Simulation summary

tetragonal ordered Cs0.5Li0.5PbCl3 (#123), at 4.5 GPa by LDA -> volume 29 Å³ per atom